HSE06-D3(BJ)//r2SCAN+rVV10 gives the etch step (*O)ZrF3 + HF(g) → *OH + ZrF4(g) (HF breaking the last Zr-O back bond; once the site has reacted with 2 HF; Zr in place of the reacting Si atom; the site also has a dative bond to *OH) on (101) surface of α-cristobalite SiO$_2$ with a single-silanol density of 4.9 nm⁻² (periodic slab with a lateral area of 1.63 nm²) (remark: r2SCAN+rVV10 missed its lab check on barriers; the saddle may be that of another motion) an intrinsic activation barrier (referenced to the adsorbed reactants) of 0.76 eV, a TS energy relative to isolated reactants of 0.21 eV, a ΔE‡_rev (from an intermediate) of 0.90 eV and an effective barrier (largest energy rise from an earlier to a later state along the pathway, including desorption) of 1.64 eV. RPBE//r2SCAN+rVV10 gives the reaction GeCl3* + H* → GeCl2* + HCl(g) (elimination from an adsorbed fragment; the group's Cl leaves with the other site's H) at two bonded surface atoms (Si-GeCl3 and Si-H) on Si(110) slab with the remaining surface sites capped by H atoms (periodic cell with a 1.25 nm² cross section) (remark: not checked against measurements; the saddle may be that of another motion) an activation energy E$_a$ of 2.05 eV and a reverse activation barrier E$_a$,r with respect to the adsorbed products of 0.33 eV.